Computed values

Task: estimate the DFT-r2SCAN result for Fe:HfO2 in the antipolar Pbca phase, 12.5 cation% Fe, with compensating V_O on 3.12% of O sites (stress-free, one quasi-random Hf28Fe4O62 cell) (remark: not checked against measurements; an electronic state is unsure).
Answer: min(apc, bpc, cpc) 4.997 Å, intermediate axis length of the pseudocubic unit cell 5.034 Å and longest edge of the pseudocubic cell 5.221 Å

Q: What does DFT (LDA) give for HfO2:Y,F (antipolar Pbca, Y = 3.12% of cations, F = 1.56% of anions) (stress-free, one quasi-random Hf31YO63F cell) (remark: not checked against measurements)?
A: The min(apc, bpc, cpc) is 4.959 Å, the intermediate axis length of the pseudocubic unit cell is 5.014 Å and the longest edge of the pseudocubic cell is 5.184 Å.

Q: What does DFT-r2SCAN give for gadolinium-doped HfO2, monoclinic P21/c polymorph, 6.25% cation-site substitution, 1.56% of O sites vacant as compensation (clamped to the polar phase's (111) plane at +3% biaxial strain, in its own lowest orientation, one quasi-random Hf30Gd2O63 cell) (remark: not checked against measurements)?
A: The min(apc, bpc, cpc) is 5.012 Å, the intermediate axis length of the pseudocubic unit cell is 5.176 Å and the longest edge of the pseudocubic cell is 5.337 Å.

Q: What does DFT-PBEsol give for magnesium-doped Hf0.5Zr0.5O2, monoclinic P21/c polymorph, 3.12% cation-site substitution, 1.56% of O sites vacant as compensation (clamped to the polar phase's (111) plane at +2% biaxial strain, in its own lowest orientation, one quasi-random Zr16Hf15MgO63 cell) (remark: not checked against measurements)?
A: The min(apc, bpc, cpc) is 4.950 Å, the intermediate axis length of the pseudocubic unit cell is 5.104 Å and the longest edge of the pseudocubic cell is 5.315 Å.

Task: estimate the DFT-PBEsol result for Hf0.5Zr0.5O2 in the tetragonal P42/nmc structure with Be replacing 3.12% of the cations, charge-balanced by vacancies on 1.56% of the O sites (clamped to the polar phase's (111) plane at +2% biaxial strain, in its own lowest orientation, one quasi-random Zr16Hf15BeO63 cell) (remark: not checked against measurements; the tetragonal cell is distorted, and is tetragonal only on average).
Answer: min(apc, bpc, cpc) 5.070 Å, intermediate axis length of the pseudocubic unit cell 5.123 Å and longest edge of the pseudocubic cell 5.182 Å

Task: estimate the DFT-PBEsol result for monoclinic (P21/c) Hf0.5Zr0.5O2 with Al on 6.25% of the cation sites and compensating vacancies on 1.56% of the O sites (clamped to the polar phase's (001) plane at +3% biaxial strain, in its own lowest orientation, one quasi-random Hf15Zr15Al2O63 cell) (remark: not checked against measurements).
Answer: min(apc, bpc, cpc) 5.081 Å, intermediate axis length of the pseudocubic unit cell 5.165 Å and longest edge of the pseudocubic cell 5.387 Å

Q: What does DFT-HSE06 give for HfO2 in the tetragonal P42/nmc structure with Ni replacing 3.12% of the cations, charge-balanced by vacancies on 1.56% of the O sites (stress-free, one quasi-random Hf31NiO63 cell) (remark: not checked against measurements; the tetragonal cell is distorted, and is tetragonal only on average)?
A: The min(apc, bpc, cpc) is 5.071 Å, the intermediate axis length of the pseudocubic unit cell is 5.073 Å and the longest edge of the pseudocubic cell is 5.177 Å.

Task: estimate the DFT-HSE06 result for Ge-doped t-Hf0.5Zr0.5O2 (P42/nmc, 25% Ge on cation sites) (stress-free, one quasi-random Hf12Zr12Ge8O64 cell) (remark: not checked against measurements; the tetragonal cell is distorted, and is tetragonal only on average).
Answer: min(apc, bpc, cpc) 4.961 Å, intermediate axis length of the pseudocubic unit cell 5.019 Å and longest edge of the pseudocubic cell 5.303 Å

Task: estimate the r2SCAN+rVV10 result for tetragonal P42/nmc HfO2 co-doped with La on 3.12% of cation sites and F on 1.56% of anion sites (stress-free, one quasi-random Hf31LaO63F cell) (remark: not checked against measurements).
Answer: min(apc, bpc, cpc) 5.080 Å, intermediate axis length of the pseudocubic unit cell 5.081 Å and longest edge of the pseudocubic cell 5.191 Å

Task: estimate the DFT-PBEsol result for monoclinic (P21/c) HfO2 with Ca on 3.12% of the cation sites and compensating vacancies on 1.56% of the O sites (clamped to the polar phase's (111) plane at -2% biaxial strain, in its own lowest orientation, one quasi-random Hf31CaO63 cell) (remark: not checked against measurements; the monoclinic phase is strongly distorted).
Answer: min(apc, bpc, cpc) 5.026 Å, intermediate axis length of the pseudocubic unit cell 5.141 Å and longest edge of the pseudocubic cell 5.345 Å

Q: What does DFT-HSE06 give for tetragonal ZrO2 in P42/nmc with Si at 3.12% of the cation sites and uncompensated O vacancies at 1.56% of the O sites (stress-free, one quasi-random Zr31SiO63 cell) (remark: not checked against measurements)?
A: The min(apc, bpc, cpc) is 5.065 Å, the intermediate axis length of the pseudocubic unit cell is 5.065 Å and the longest edge of the pseudocubic cell is 5.181 Å.

Q: What does DFT-PBEsol give for zinc-doped ZrO2, monoclinic P21/c polymorph, 6.25% cation-site substitution, 3.12% of O sites vacant as compensation (stress-free, one quasi-random Zr30Zn2O62 cell) (remark: not checked against measurements)?
A: The min(apc, bpc, cpc) is 5.138 Å, the intermediate axis length of the pseudocubic unit cell is 5.190 Å and the longest edge of the pseudocubic cell is 5.298 Å.

Q: What does DFT (LDA) give for monoclinic P21/c HfO2 with 6.25% of the cation sites substituted by Mo and 3.12% left vacant for charge compensation (stress-free, one quasi-random Hf29Mo2O64 cell) (remark: not checked against measurements)?
A: The min(apc, bpc, cpc) is 5.040 Å, the intermediate axis length of the pseudocubic unit cell is 5.134 Å and the longest edge of the pseudocubic cell is 5.186 Å.

Task: estimate the DFT-r2SCAN result for polar orthorhombic ZrO2 (space group 29) with cation-site Ba at 3.12% and compensating O vacancies on 1.56% of the O sublattice (clamped to the polar phase's (001) plane at 0% biaxial strain, in its own lowest orientation, one quasi-random Zr31BaO63 cell) (remark: not checked against measurements).
Answer: min(apc, bpc, cpc) 5.074 Å, intermediate axis length of the pseudocubic unit cell 5.125 Å and longest edge of the pseudocubic cell 5.308 Å

Task: estimate the DFT (LDA) result for Si-doped t-ZrO2 (P42/nmc, 6.25% Si on cation sites) (stress-free, one quasi-random Zr30Si2O64 cell) (remark: not checked against measurements).
Answer: min(apc, bpc, cpc) 5.014 Å, intermediate axis length of the pseudocubic unit cell 5.039 Å and longest edge of the pseudocubic cell 5.084 Å

Task: estimate the DFT-r2SCAN result for monoclinic (P21/c) ZrO2 with Ni on 6.25% of the cation sites and compensating vacancies on 3.12% of the O sites (stress-free, one quasi-random Zr30Ni2O62 cell) (remark: not checked against measurements).
Answer: min(apc, bpc, cpc) 5.159 Å, intermediate axis length of the pseudocubic unit cell 5.199 Å and longest edge of the pseudocubic cell 5.330 Å

Q: What does r2SCAN+rVV10 give for cerium-doped o-Hf0.5Zr0.5O2 (Pbcn), dopant content 6.25% of cation sites (clamped to the polar phase's (001) plane at 0% biaxial strain, in its own lowest orientation, one quasi-random Hf15Zr15Ce2O64 cell) (remark: not checked against measurements)?
A: The min(apc, bpc, cpc) is 5.067 Å, the intermediate axis length of the pseudocubic unit cell is 5.270 Å and the longest edge of the pseudocubic cell is 5.601 Å.

Q: What does DFT (LDA) give for antipolar orthorhombic (Pbca) ZrO2 with Lu on 12.5% of the cation sites and Ta on 12.5% of the cation sites (stress-free, one quasi-random Zr24Lu4Ta4O64 cell) (remark: not checked against measurements)?
A: The min(apc, bpc, cpc) is 4.983 Å, the intermediate axis length of the pseudocubic unit cell is 5.033 Å and the longest edge of the pseudocubic cell is 5.203 Å.

Q: What does DFT-r2SCAN give for aluminum-doped ZrO2, monoclinic P21/c polymorph, 6.25% cation-site substitution, 1.56% of O sites vacant as compensation (clamped to the polar phase's (001) plane at +1% biaxial strain, in its own lowest orientation, one quasi-random Zr30Al2O63 cell) (remark: not checked against measurements)?
A: The min(apc, bpc, cpc) is 5.105 Å, the intermediate axis length of the pseudocubic unit cell is 5.186 Å and the longest edge of the pseudocubic cell is 5.329 Å.

Task: estimate the DFT-r2SCAN result for antipolar Pbca-HfO2 with 37.5% of the host cations replaced by cerium (stress-free, one quasi-random Hf20Ce12O64 cell).
Answer: min(apc, bpc, cpc) 5.208 Å, intermediate axis length of the pseudocubic unit cell 5.224 Å and longest edge of the pseudocubic cell 5.340 Å

Q: What does r2SCAN+rVV10 give for scandium-doped Hf0.5Zr0.5O2, monoclinic P21/c polymorph, 6.25% cation-site substitution, 1.56% of O sites vacant as compensation (clamped to the polar phase's (001) plane at +3% biaxial strain, in its own lowest orientation, one quasi-random Hf15Zr15Sc2O63 cell) (remark: not checked against measurements)?
A: The min(apc, bpc, cpc) is 5.095 Å, the intermediate axis length of the pseudocubic unit cell is 5.191 Å and the longest edge of the pseudocubic cell is 5.398 Å.

Task: estimate the DFT-PBEsol result for Ga:Hf0.5Zr0.5O2 in the antipolar Pbca phase, 6.25 cation% Ga, with compensating V_O on 1.56% of O sites (clamped to the polar phase's (111) plane at +2% biaxial strain, in its own lowest orientation, one quasi-random Hf15Zr15Ga2O63 cell) (remark: not checked against measurements).
Answer: min(apc, bpc, cpc) 5.045 Å, intermediate axis length of the pseudocubic unit cell 5.097 Å and longest edge of the pseudocubic cell 5.254 Å

Task: estimate the DFT-r2SCAN result for polar orthorhombic ZrO2 (space group 29) with cation-site Gd at 6.25% and compensating O vacancies on 1.56% of the O sublattice (clamped to the polar phase's (111) plane at 0% biaxial strain, in its own lowest orientation, one quasi-random Zr30Gd2O63 cell) (remark: not checked against measurements).
Answer: min(apc, bpc, cpc) 5.107 Å, intermediate axis length of the pseudocubic unit cell 5.141 Å and longest edge of the pseudocubic cell 5.290 Å

Q: What does DFT (LDA) give for antipolar o-ZrO2 (Pbca) with 3.12% of cation sites occupied by Lu and 3.12% by Nb (stress-free, one quasi-random Zr30LuNbO64 cell) (remark: not checked against measurements)?
A: The min(apc, bpc, cpc) is 4.985 Å, the intermediate axis length of the pseudocubic unit cell is 5.031 Å and the longest edge of the pseudocubic cell is 5.210 Å.